Within DFT (PBEsol), Au2MnGeSe4 (space group I-42m, tetragonal) is found to have an E_f of -0.07 eV per atom.

AgCuHgSnSe4 (space group Aem2) was studied in DFT-LDA, where its E_f equals -0.11 eV per atom.

Within vdW-DF2, La2Y4Li5Au (space group I4/mmm, tetragonal) (remark: doubtful: it includes the strain energy of another functional's geometry) is found to have an E_f of -0.06 eV per atom.

Within AM05, Ba2Pt2Pd2P3 (space group I-4m2) (remark: doubtful: it includes the strain energy of another functional's geometry) is found to have an E_f of -0.89 eV per atom.

Ni2AgAuSe8 (space group C2/m, monoclinic) was studied in r2SCAN meta-GGA, where its E_f equals -0.16 eV per atom.

ScNi4Zn (space group F-43m, cubic) was studied in DFT (PBEsol), where its E_f equals -0.42 eV per atom.

NbMo2S3Se3 (space group P3m1, trigonal) was studied in DFT-LDA (remark: doubtful: it includes the strain energy of another functional's geometry), where its E_f equals -0.98 eV per atom.

MoPt2 (space group P6/mmm) was studied in WC (remark: doubtful: it includes the strain energy of another functional's geometry), where its E_f equals -0.21 eV per atom.